{"formula": "Sn2SSe3", "sg": "P2/m", "xc": "HSE03", "computed band gap [eV]": 1.00}
{"formula": "TaNbC", "sg": "P3m1", "xc": "DFT (PBE)", "volume [Å³/atom]": 14.1}